DFT results

Compound	Symmetry	Method	Average volume per atom [Å3/atom]
Pt2Se3Te	No. 156	r²SCAN+rVV10	21.9